CaMoO4 [I41/a], at 16 GPa by DFT (r2SCAN) => CBM effective mass 3.48 m0
RbPuCO5 [P63/mmc] by DFT-PBEsol => V/N 15 Å³ per atom
BaAuSn3 [I4mm], -2% biaxial strain in the (001) plane by MVS => mean density of states in a window of roughly ±0.2 eV centred on E_F 0.186 states/eV per atom
Cu2CdSiS2Se2 [C2, #5], under +2.25% shear between [100] and [010] by r²SCAN+D4+SOC => harmonic mean of the directional hole effective masses 0.432 m0, total energy per atom referenced to zero strain 1.290 meV per atom, τ_shear 0.900 GPa
La2CoIr3B4C2 [C222, #21] by DFT-PBEsol => calculated electronic band gap 0.0 eV
Hf2Rh [I4/mmm] by hybrid DFT (HSE06) => calculated electronic band gap 0.0 eV; vs experiment: Hf2Rh (Ti2Ni type, Fd-3m): band gap = 0 eV (a metal, no gap)
COS [R3m, #160], pressurized to 2 GPa by HSE06+D3 => unit-cell edge length a 5.821 Å, unit cell dimension c 5.661 Å, crystallographic density D_x 1.801 g/cm^3, average nearest-neighbor distance 1.289 Å, shortest S–neighbor distance in the first coordination shell 1.543 Å, distance from S to its farthest first-shell neighbor 1.543 Å; vs experiment: COS (F0_2, R3m) at ambient pressure: a = 6.21, c = 5.87 Å (below 135 K)
NaAg2GaCl6 [R3] by hybrid DFT (HSE06) => calculated minimum direct energy gap 3.433 eV